WNb2Ge2Si4 (C2/m), +2% uniaxial strain along [001] by LDA -> density of electronic states g(E) within roughly 0.2 eV on either side of the Fermi level 0.280 states/eV per atom
Ni5GaP (P4/mmm) by r2SCAN -> density of electronic states g(E) within roughly 0.2 eV on either side of the Fermi level 0.168 states/eV per atom
Ru2NiAl2 (I4mm), +2.4% [001] uniaxial strain, lateral dimensions fixed by PBEsol -> density of electronic states g(E) within roughly 0.2 eV on either side of the Fermi level 1.160 states/eV per atom, energy relative to the unstrained structure 6.317 meV per atom, uniaxial stress σ (positive in tension) 6.463 GPa
ZrTiMoN3 (I4mm) by PBEsol -> density of electronic states g(E) within roughly 0.2 eV on either side of the Fermi level 0.491 states/eV per atom
AgMnF3 (Pm-3m), on the lattice of AgZnF3 by r2SCAN -> density of electronic states g(E) within roughly 0.2 eV on either side of the Fermi level 0.181 states/eV per atom, spin polarisation in the vicinity of the Fermi level 73.88 %, maximum site-projected spin moment 4.475 Bohr magnetons
SnC (P-6m2) by WC -> density of electronic states g(E) within roughly 0.2 eV on either side of the Fermi level 0.468 states/eV per atom, mean Fermi velocity ⟨vF⟩ 8.230 10⁵ m/s
Pb2SiGe2 (Cm) by r²SCAN+rVV10 (remark: doubtful: the k-mesh, or the interpolation on it, may be too coarse) -> density of electronic states g(E) within roughly 0.2 eV on either side of the Fermi level 0.144 states/eV per atom
CuPt-ordered InAs0.5Sb0.5 (R3m) by LDA -> density of electronic states g(E) within roughly 0.2 eV on either side of the Fermi level 0.047 states/eV per atom